Calculated properties

compound	symmetry	case	theory	remark	result
orthorhombic BaGeO3 (barium metagermanate)	P212121	-	PBEsol	-	ΔEf -2.33 eV/atom
hexagonal BaCu	P63/mmc	(10-10)-oriented surface, 11.6 Å thick film	PBE	-	E_surf 0.57 J/m^2
GeO2 (germanium(IV) oxide)	-	(001) surface slab, ca. 11 Å thick, outermost oxygen exchanged for sulfur	PBE0@PBE	-	theoretical smallest direct gap 3.558 eV
monoclinic ordered Hf0.5Ti0.5SSe	P2/m	two-dimensional structure, number of layers: 3	r2SCAN+rVV10	-	electron affinity (EA) 5.57 eV
Ti3CN2	P-3m1	(10-10) surface, 7.9 Å film	PBE	-	E_surf 2.95 J/m^2
orthorhombic BaCl2	Pnma	(001) surface, 9.4 Å film	PBEsol+D3	doubtful: it includes the strain energy of another functional's geometry	E_surf 0.41 J/m^2
rhombohedral ScInO3	R-3	-	PBEsol	-	elastic tensor component C33 233.8 GPa; elastic tensor component C44 72.17 GPa; isotropic Poisson ratio (VRH) 0.320; polycrystalline P-wave velocity 6.927 km s⁻¹; polycrystalline transverse sound velocity 3.564 km s⁻¹; Debye temperature from elastic constants 517.2 K
hexagonal CoAg	P-6m2	(11-20)-oriented surface, 5.3 Å thick film	PBE	doubtful: it includes the strain energy of another functional's geometry	E_surf 1.33 J/m^2
SnGe4	Imm2	As substituting for Ge (site 5 of 5), 12.5% As	PBE+D3(BJ)	-	mean density of states in a window of roughly ±0.4 eV centred on EF 0.199 states/eV per atom
rhombohedral FeCoSi4	R-3m	(11-20)-oriented surface, 7.5 Å thick film	MACE-MPA-0 (machine-learned potential)	-	E_surf 1.54 J/m^2
Ti (titanium)	-	(001) surface slab, thickness t ≈ 12 Å	PBEsol	-	E_vac − EF 4.11 eV
orthorhombic Si2N2O (disilicon dinitride oxide)	Cmc21	neutral missing O atom (V_O), 40-atom supercell, elemental reference states	LDA	doubtful: it includes the strain energy of another functional's geometry	formation energy E_f 6.03 eV
orthorhombic ordered Cd0.5Hg0.5S	Pmn21	(100)-oriented surface, 4.2 Å thick film	PBE	-	E_surf 0.18 J/m^2
monoclinic SnGeSi4O12	C2	-	PBE	-	mean bond length at the Sn site for 6-fold coordination 2.079 angstrom; mean bond length at the Ge site for 6-fold coordination 1.957 angstrom
rhombohedral YGaO3	R3c	-	PBEsol	-	calculated density 6.109 g/cc; average nearest-neighbor distance ⟨dNN⟩ 2.002 angstrom; lattice constant a 5.399 angstrom; length of lattice vector c 13.35 angstrom; mean bond length at the Y site for 6-fold coordination 2.304 angstrom; mean bond length at the Ga site for 6-fold coordination 1.993 angstrom
Bi3SbS2Te2Se2	Cm	-	HSE06+D3(BJ)	-	theoretical energy gap 0.49 eV